First-principles data

L21 Ni₂VAl, r2SCAN lattice parameters and atomic positions / r²SCAN + Boltzmann transport with a constant relaxation time (remark: this method missed its lab check on Hall coefficients for a constant mean free path; the lattice has imaginary phonons at 295 K in one or more functionals) / ordinary weak-field Hall coefficient at 295 K (negative if electron-like) 1.05 ×10⁻¹⁰ m³/C